Computed values

We ran r2SCAN ΔSCF on r2SCAN+rVV10 geometries on a C atom (in a molecule with no bond to the surface; bonded to 3 H and Si; C-Si 1.87 Å) of intact adsorbed SiMe3(OEt) on Ru(0001)-p(2×2)-O (θ = 1/4, hcp sites) (surface coverage 0.99 nm⁻²) (remark: its lab check passed, but had no case like this) and found that its C 1s core-level binding energy (CLBE, Fermi-level reference, aligned to one measured peak) is 283.74 eV.

When a Zn atom (bonded to 3 O and 1 H; to 5 O without the defect; 1.67 Å from the defect) at an O vacancy holding one H (charge -1; as H on metal; the missing O was bonded to 1 Ga and 3 Zn; nearest metals Zn at 1.7 Å, Ga at 1.8 Å, Zn at 2.1 Å, Zn at 2.1 Å and Ga at 3.4 Å) in a-In–Ga–Zn–O with cation ratio In:Ga:Zn = 1:3:6 is calculated with LAK on r2SCAN geometries (remark: such values missed their lab check; a learned potential made the glass; it may ionize in a larger cell; metals trap two of the electrons, and in HSE06 such forms are almost never as stable as charge +1), the ⁶⁷Zn NMR quadrupolar coupling parameter C_Q is 17.1 MHz.

When a lone aluminum adatom at an A step on Al(111) whose edge has silver in every second site is calculated with transition-state theory on r2SCAN+rVV10 (remark: this method missed its lab check on barriers; the adatom is metastable, as it's lower once it enters or rearranges the surface; the added element's arrangement is assumed; the prefactor is assumed, and may be tenfold off; only a scale, as the barrier is under 3 kT), the per-path rate constant for interlayer exchange down the step at 25 °C is 1.7e+12 s⁻¹, the per-path rate constant for interlayer exchange down the step at 100 °C is 1.8e+12 s⁻¹, the per-path rate constant for interlayer exchange down the step at 250 °C is 2.1e+12 s⁻¹ and the per-path rate constant for interlayer exchange down the step at 400 °C is 2.3e+12 s⁻¹.

We ran PBEsol on P21/c ZrO2 with 18.8% of the cations replaced by Tb, charge-balanced by O vacancies at 4.69% site concentration (zero pressure, one Zr26Tb6O61 SQS) (remark: not checked against measurements) and found that its min(a_pc, b_pc, c_pc) is 5.205 angstrom, its intermediate pseudocubic lattice parameter is 5.233 angstrom and its max(a_pc, b_pc, c_pc) is 5.339 angstrom.